tetragonal ZrRh<sub>5</sub>Al<sub>4</sub> (P4/mmm, No. 123) | PBEsol | mean density of states in a window of roughly ±0.2 eV centred on E<sub>F</sub>: 0.343 states/eV per atom | Hill-averaged shear modulus G<sub>H</sub>: 100.8 GPa | E<sub>Hill</sub>: 259.7 GPa | elastic stiffness coefficient c<sub>11</sub>: 343.1 GPa | elastic stiffness coefficient c<sub>12</sub>: 125.9 GPa | elastic stiffness coefficient c<sub>13</sub>: 140.8 GPa
orthorhombic cerium monosilicide (Pnma, No. 62) | MS0 | mean density of states in a window of roughly ±0.2 eV centred on E<sub>F</sub>: 1.506 states/eV per atom | near-E<sub>F</sub> spin polarization: 44.52 % | maximum atom-resolved spin moment: 0.907 μ_B
rhombohedral Ti<sub>2</sub>AlC(11-20) surface (R3m, No. 160), 9.1 Å film | EV93 | mean density of states in a window of roughly ±0.2 eV centred on E<sub>F</sub>: 0.751 states/eV per atom
orthorhombic FeCoSi(010) surface (Pnma, No. 62), 5.6 Å film | HSE06 | mean density of states in a window of roughly ±0.2 eV centred on E<sub>F</sub>: 0.216 states/eV per atom | near-E<sub>F</sub> spin polarization: 8.75 % | maximum atom-resolved spin moment: 3.158 μ_B